First-principles data

Nb2Rh9Zn in P4/mmm was studied in PBEsol, where its electronic density of states near the Fermi level (within about 0.4 eV) equals 0.855 states/eV per atom, its Voigt–Reuss–Hill shear modulus equals 134.0 GPa, its VRH-averaged elastic modulus E equals 343.5 GPa, its C11 equals 391.5 GPa, its C12 equals 197.0 GPa and its C13 equals 202.8 GPa.